Simulation summary

r2SCAN run on Ti4TaAl5 (P4/mmm, No. 123), (110)-oriented surface, 5.9 Å slab finished: DOS within ~0.2 eV of E_F = 0.969 states/eV per atom
r2SCAN run on LaIrCoSi2 (I-4m2), neutral Co vacancy, 25-atom cell finished: mean outward relaxation of the nearest neighbours around the defect = -0.093 Å, largest displacement magnitude among host-lattice atoms = 0.145 Å
HSE12s run on Ca5Mg (P4/mmm, No. 123), neutral O at an interstitial site (O_i), 24 atoms/cell finished: DOS within ~0.4 eV of E_F = 0.839 states/eV per atom
PBEsol run on NaCl-type InAs, neutral Fe at an interstitial site (Fe_i), 32-atom simulation cell, In-rich chemical potentials (remark: doubtful) finished: formation energy = -0.71 eV